Compound, Symmetry, Case, Functional, Mean distance from the doped site to its 4 nearest neighbours [Å], Change in volume per atom [%]
zirconium(IV) oxide, "P4_2/nmc, #137", "barium-on-zirconium substitution (Ba_Zr), substituted fraction x = 1/16", HSE06, 2.569, 3.651